r2SCAN+rVV10 run on Ni2Zr2Sc [#127], (100) surface plane, 10.9 Å film finished: near-Fermi-level density of states (DOS, window half-width ≈ 0.2 eV) = 0.860 states/eV per atom
DFT-PBEsol run on Cs2MgFeH6 [P-3m1] finished: G_VRH = 12.40 GPa, VRH Young's modulus = 31.17 GPa, second-order elastic constant C11 = 34.53 GPa, second-order elastic constant C12 = 14.92 GPa, second-order elastic constant C13 = -0.68 GPa, second-order elastic constant C33 = 108.2 GPa
HSE06+BSE run on cubic perovskite rubidium calcium hydride finished: ground-state direct-exciton binding energy = 0.746 eV, n at 589 nm including e–h interaction = 2.022
DFT-HSE06 run on Ga4ZnGeN6 [#8] finished: calculated widest band gap in the vicinity of the Fermi level = 2.682 eV, calculated energy separation between the highest filled and lowest empty states = 2.682 eV
DFT-r2SCAN run on WNbSe2Te2 [#8] finished: near-Fermi-level density of states (DOS, window half-width ≈ 0.4 eV) = 0.567 states/eV per atom
HSE06+D3(BJ) run on NbMoSe4 [#51] finished: calculated VBM–CBM gap = 0.00 eV
DFT-HSE06 run on InAu2Zr2 [#136] finished: ΔH_f = -0.59 eV per atom
DFT-r2SCAN run on BaAg5Ga2 [Immm], (010) surface, 3.8 Å film finished: avg. NN distance r_NN = 2.758 Å, slab thickness d between the centres of the outermost atoms = 2.702 Å, minimum nearest-neighbour distance = 2.615 Å
DFT-r2SCAN run on Ta2Ba3NaO9 [#164], neutral Ta monovacancy, 45-atom cell finished: average outward breathing displacement of the defect's nearest neighbours = -0.223 Å, largest atomic shift in the host crystal = 0.759 Å
PBEsol+U run on Zn3AsPO8 [P1] finished: incompressibility = 84 GPa
rVV10 run on AgBrCl [#11], two-dimensional crystal, 2 layers finished: near-Fermi-level density of states (DOS, window half-width ≈ 0.2 eV) = 0.703 states/eV per atom
DFT-r2SCAN run on SrY2F8 [C2] (remark: doubtful) finished: harmonic mean of the directional hole effective masses = 2.802 m₀